Simulation summary

Task: estimate the r2SCAN with HSE06 band edges result for a nitrogen-on-oxygen substitution (N_{O}) in Bi2 O6 Sr1 [P3̄1m] (remark: further charges may be stable).
Answer: unpaired electrons (charge +3) 2 and unpaired electrons (charge 0) 1

Task: estimate the r2SCAN with HSE06 band edges result for a sulfur-site vacancy (V_{S}) in chalcopyrite copper gallium sulfide.
Answer: unpaired electrons (charge 0) 0.00, unpaired electrons (charge -1) 1 and unpaired electrons (charge -2) 0.00

Task: estimate the r2SCAN with HSE06 band edges result for a fluorine-on-sulfur substitution (F_{S}) in antifluorite sodium sulfide [Fm3̄m].
Answer: unpaired electrons (charge +1) 0.00 and unpaired electrons (charge 0) 1

Task: estimate the r2SCAN with HSE06 band edges result for B vacancy in CaGaO(BO3) [Ccc2].
Answer: unpaired electrons (charge +2) 1, unpaired electrons (charge +1) 0.00, unpaired electrons (charge 0) 1, unpaired electrons (charge -1) 0.00, unpaired electrons (charge -2) 1 and unpaired electrons (charge -3) 0.00

Task: estimate the r2SCAN with HSE06 band edges result for a lanthanum-on-barium substitution (La_{Ba}) in podlesnoite (BaCa₂(CO₃)₂F₂) (remark: further charges may be stable).
Answer: unpaired electrons (charge +1) 0.00 and unpaired electrons (charge 0) 1

Q: What does r2SCAN+rVV10 with HSE06 band edges give for a potassium-site vacancy (V_{K}) in Al2 As3 K3 [P2₁/m] (2e site (0.36, 0.25, 0.93)) (remark: further charges may be stable)?
A: The unpaired electrons (charge 0) is 1 and the unpaired electrons (charge -1) is 0.00.

Task: estimate the r2SCAN with HSE06 band edges result for a silicon-on-arsenic substitution (Si_{As}) in Ag2 As1 Cu1 O4 [P1] (remark: further charges may be stable).
Answer: unpaired electrons (charge 0) 1 and unpaired electrons (charge -1) 0.00

Q: What does r2SCAN with HSE06 band edges give for a silicon-site vacancy (V_{Si}) in high-pressure clinoenstatite (magnesium metasilicate) [C2/c]?
A: The unpaired electrons (charge -4) is 0.00.